Computed values

* ZrGeSb (P4/nmm, No. 129): DFT-PBEsol lattice constant a 3.782 Å, cell parameter along the c axis 8.595 Å
* PtNiSi2, (110) slab, with a thickness of about 9 Å: DFT (LDA) electronic density of states near the Fermi level (within about 0.2 eV) 0.213 states/eV per atom
* W4S3O5 (Cm), sheet, 1 layer: PBE+D3(BJ) cleavage energy 0.44 J/m2
* NiBrI (R3m), neutral I interstitial, 24-atom cell, from the pure elements: rev-vdW-DF2 defect formation energy 1.42 eV
* NbW2SnS8 (P-6m2, No. 187), P_S (site 2 of 4), 1 of 24 replaced: rev-vdW-DF2 ΔE_sub 2.13 eV
* yttrium sulfide (Pbcn, No. 60): MACE-MPA-0 (machine-learned potential) Hill shear modulus 24.83 GPa, isotropic Young's modulus in the Voigt–Reuss–Hill (VRH) scheme 66.69 GPa
* NiIr2Si6 (Immm, No. 71): DFT-PBE average volume per atom 15.0 Å³ per atom
* tetrataenite (FeNi), (110) facet, film thickness 5.2 Å: DFT-PBEsol work function 4.78 eV
* (100) niobium disulfide surface (P42/mnm, No. 136), film thickness 9.0 Å: DFT-PBE work function 5.46 eV
* (11-20) B4 magnesium oxide surface, film thickness 8.3 Å: DFT-PBEsol E_vac − E_VBM 5.65 eV [lab value: MgO (Fm-3m): ionisation energy 9.1 eV (UPS)]
* (010) Si2GeN4 surface (P21/m, No. 11), film thickness 4.4 Å: DFT-PBE (remark: doubtful: it includes the strain energy of another functional's geometry) surface energy per unit area 2.56 J/m2
* beta-lithium aluminide (Fd-3m, No. 227): PET-OMat-S (machine-learned potential) average volume per atom 15.9 Å³ per atom